Calculated properties

spinel cadmium aluminate (space group Fd-3m, no. 227) was studied in r²SCAN+rVV10, where its total magnetic moment per atom equals 0.00 μB/atom.
Within r²SCAN, interstitial C in Ca2ZnGa3 (space group Cm) is found to have an E_bind (single C interstitial) of -2.02 eV, a volume change on inserting one C atom of 8.6 Å^3 and a M_tot(host cell + one C atom) − M_tot(host cell) of 0.00 Bohr magnetons.
Within r²SCANh, monoclinic zinc tungstate is found to have a total magnetic moment per atom of 0.00 μB/atom.
Within r²SCAN, La6Sn3O2 (space group I4/mmm) is found to have a B_0 of 62 GPa.
HoCl2F (space group C2/c) was studied in G0W0@r²SCAN (remark: 4f levels left out), where its theoretical E_g^G₀W₀ equals 8.06 eV.
Within r²SCAN, an ordered GaSb0.75As0.25(102) slab (space group I-42m, no. 121) is found to have a surface energy σ of 0.58 J/m2.
Within r²SCAN, Pt7Sn8MoS8 (space group P1, no. 1) is found to have a shear modulus G of 58 GPa and an E-modulus of 150 GPa.
Within r²SCAN, a Hf3PtN(023) slab (space group Cmcm, no. 63) is found to have a surface energy σ of 2.23 J/m2.
Within r²SCAN, TcFe5Al4 (space group P4/mmm, no. 123) is found to have a site magnetic moment (max.) of 2.69 Bohr magnetons, a saturation magnetization of 0.00 T, an unsigned degree of spin polarisation at E_F of 0.00 % and an energy gain of the FM state over the most stable alternative spin configuration of -120 meV per magnetic atom.
an AuSb15Si16Te48(001) slab (space group P1, no. 1) was studied in r²SCAN+rVV10, where its surface energy σ equals 0.14 J/m2.
Within r²SCAN+rVV10, Y3AsTe2 (space group C2/m, no. 12) is found to have a B_0 of 71 GPa.
a wurtzite-derived zinc silicon nitride(100) slab was studied in r²SCAN, where its semilocal EA equals 2.54 eV and its ionisation potential from a semi-local functional equals 6.41 eV.